DFT results

ilmenite-type ZnSiO3 (R-3) / HSE / calculated lowest direct bandgap: 6.18 eV
WSi₂N₄ (P6₃/mmc) / r2SCAN+rVV10 / magnetization M: 0.00 μB per atom